HISS run on O vacancy near the interface between amorphous HfO₂ and monolayer WSe₂, HfO₂ on top, at a depth of 4.2 Å in amorphous HfO₂ from interface 2, 3-fold coordinated by Hf (remark: one site in one model; one charge is only metastable; a nearby site is lower; a lower state of another sort isn't counted; a lower structure may be missing; the same calculation in HSE06 missed its lab check) finished: Fermi level at the +2/+1 charge-state crossover, relative to the monolayer WSe₂ VBM = 2.25 eV